Calculated properties

[r2SCAN] diffusion of the interstitial Cu along the Σ5 (210)[001] symmetric tilt grain boundary in rock-salt TiN (remark: not checked against measurements): migration barrier (along [001]) = 0.81 eV, migration barrier (along [1-20]) = 4.56 eV, migration barrier in the easiest direction minus the bulk's = -0.39 eV, migration barrier in the easiest direction minus the bulk's, plus the segregation energy = -7.31 eV
[r2SCAN+rVV10//rev-vdW-DF2] reaction Zr(N(CH3)2)4* + H* → Zr(N(CH3)2)3* + HN(CH3)2* on Al-terminated D023-ZrAl3(110) (remark: the same calculation in rev-vdW-DF2 missed its lab check): activation barrier from the separately adsorbed reactants = 1.30 eV
[HSE06] HfZrO4 (Pc, no. 7), Si atom occupying a Hf lattice site paired with a N atom occupying an O lattice site, polar orthorhombic phase, Hf and Zr in alternate (001) planes, charge +2, spin 1/2, on the O site with 2 Hf and 2 Zr at a mean 2.19 Å, about C1 symmetry, nucleus: O with 1 Si at 1.64 Å, 1 Hf at 2.16 Å and 1 Zr at 2.41 Å, 2.54 Å from the atom with the most spin: principal ¹⁷O hyperfine value (smallest in size) = -1.64 MHz, principal ¹⁷O hyperfine value (middle in size) = -1.91 MHz, principal ¹⁷O hyperfine value (largest in size) = -10.8 MHz, core-polarization part of the isotropic ¹⁷O hyperfine coupling = 2.15 MHz
[r2SCAN ΔSCF on r2SCAN+rVV10 geometries] low-cristobalite SiO2 (101) facet terminated by single silanols at 4.9/nm², C atom (in C6H16O4V; bonded to H, O and 2 C; one of 2 alike) of the adsorbed product of the step O-VO(OiPr)2* + H2O → O-V(OH)2(OiPr)2* (earlier: VO(OiPr)3 binds at O-H and loses OiPr as iPrOH), adsorbate coverage of 0.61 per nm² (remark: its lab check passed, but had no case like this; the product may have lower forms): core-level C 1s binding energy (from the vacuum level of the adsorbate-free surface, calibrated to one measured line) = 292.02 eV
[TASK] Si vacancy near the SiO2 interface with fully relaxed (001)-oriented Si0.5Ge0.5, 1.8 Å into the Si0.5Ge0.5 from interface 2, at a site bonded to 1 Ge + 1 O + 2 Si (remark: one site in one model; shallow levels aren't counted): stable charge with the Fermi level at the VBM of Si0.5Ge0.5 = 0.00 e, stable charge with the Fermi level at the CBM of Si0.5Ge0.5 = -2 e
[r2SCAN molecular dynamics] GaN (10-10) bearing one OH on every topmost Ga atom and one H on every topmost N atom, recoil ejection of OH from the surface, single trajectory, recoil energy 5.243 eV, whole OH group kicked along the outward surface normal, 1 O–Ga bond to the surface, group's O atom 0.48 Å below the topmost atom, 0.99 nm² cell, 0 K: largest displacement in the slab (as the OH comes clear) = 0.46 Å
[r2SCAN+rVV10] amorphous Si3N4 surface terminated with 4.3 NH2 and 4.3 NH per nm², etch step (*N)SiF3 + HF(g) → *NH + SiF4(g) (HF breaking the last Si-N back bond, with a neighbouring group of the surface as the proton's relay; once the site has reacted with 2 HF; the site also has a dative bond to *NH2), Si site with initial bond lengths Si–F 1.61, 1.61 and 1.63 Å, Si–N 1.73 and 2.15 Å, cleavage of the 1.73 Å bond, 1.16 nm² surface cell (remark: its edge-sharing tetrahedra may be unusually reactive; one patch of a glass that a learned potential made; one site of one small amorphous model; the surface is metastable, as it has a lower form): zero-point correction to the reaction energy (from the separated reactants to the separated products) = 0.06 eV
[PW6B95-D3(BJ)//ωB97X-D3(BJ)] product complex of the gas-phase protolysis Mo(CH2CHCH2)Cp(CO)2 + HBr → MoCpBr(CO)2 + CH3CHCH2, singlet state (remark: not checked against measurements): enthalpy at 298 K relative to the separated reactants = -86.3 kJ/mol
[r2SCAN+rVV10] Cl2 adsorbate on a fluorinated m-ZrO2(-111) slab, 18.0 F atoms/nm², adsorbed without dissociation, 0.75/nm² (remark: the surface is metastable, as it has a lower form): deformation energy of the surface = 0.05 eV, deformation energy of the adsorbate = 0.00 eV, interaction energy of the deformed adsorbate and surface = -0.43 eV, nonlocal dispersion term of the adsorption energy = -0.21 eV, zero-point energy change on adsorption = 0.02 eV, highest harmonic wavenumber of the adsorbate = 543 cm-1
[DD-PBE0 on HSE06 geometries] HfO2 (Pca21, no. 29), Y atom occupying a Hf lattice site paired with an Y atom occupying a Hf lattice site, charge -1, spin 1/2, about C1 symmetry, nucleus: Hf with 7 O at 2.05 to 2.21 Å, 2.12 Å from the atom with the most spin (remark: this charge is never the stable one; the electron may be partly the host's own): net spin on the atom (in its Voronoi cell) = -0.011 electrons
[rev-vdW-DF2] O3* on CH2CHCH2-precovered Ru(0001), 2.9 CH2CHCH2 nm⁻², supercell area of 1.02 nm² (remark: a stray imaginary mode, so a lower structure may lie near; an adsorbed state may be short-lived; it may split as it lands): net Bader charge on the adsorbate = -1.08 e, work function change on adsorption = 0.47 eV, highest harmonic wavenumber of the adsorbate = 670 cm-1
[r2SCAN] V_Al near the Al0.5Ga0.5N/GaN(0001) interface, with the Al0.5Ga0.5N pseudomorphic, 3.5 Å inside Al0.5Ga0.5N, measured from interface 2 with the N-polar (000-1) face of GaN, bonded to 4 N (remark: one site in one model; a metastable level in HSE06; the defect moves or rebonds away from this site; not converged with the cell's size; the same calculation in HSE06 missed its lab check): transition level above valence band of GaN (+3/+2) = 0.32 eV
[r2SCAN] non-crystalline In-Ga oxide of metal composition In:Ga = 1:1, O atom (bonded to 1 In and 2 Ga; 2.49 Å from the defect) at an O vacancy holding two H (charge 0; as two H on metals; the missing O was bonded to 3 Ga; nearest metals Ga at 1.6 Å, Ga at 2.1 Å, Ga at 2.4 Å, In at 3.3 Å and Ga at 3.4 Å) (remark: not checked against measurements; a learned potential made the glass; includes a lasting rearrangement of the glass; with the core hole its sign may differ): initial-state O 1s binding-energy shift (relative to its element's mean in the defect-free film) = 0.17 eV, initial-state O 1s binding-energy shift (relative to the same atom without the defect) = -0.33 eV
[ωB97M-V/SMD//B3LYP-D4 with 12 explicit outer waters] aqueous complexation reaction [Mo(H2O)6]³⁺ + C2H3O2⁻ = [Mo(C2H3O2)(H2O)5]²⁺ + H2O, ligand, in any protonation state: acetate (remark: this method missed its lab check; the method's mean absolute error on like measurements is 2.5 log units): log10 of the binding constant at 25 °C = 6.6, standard Gibbs energy of reaction at 25 °C = -37.8 kJ/mol
[HSE06-D3//r2SCAN+rVV10] HCOOH on fluorinated bixbyite In2O3(111) (3.4 bridging F/nm²), adsorbed without dissociation, 0.56/nm² (remark: not checked against measurements; at best metastable, as a reacted form is lower in r2SCAN+rVV10; a bond of the surface opens): adsorption energy (negative if bound) = -1.33 eV
[DD-PBE0] H interstitial in amorphous In-Si-O (In:Si = 5:1), number of atoms: 155, sample index: 5 (remark: a learned potential made the glass; the activation energy is too high, to judge by measurements on In-Ga-Zn oxides): long-range migration barrier from the deepest site (charge +1) = 1.26 eV